We ran r²SCAN on the (101) intermetallic Gd$_2$Fe$_3$Ni$_7$ surface (#12) and found that its γ$_{surf}$ is 1.96 J m-2.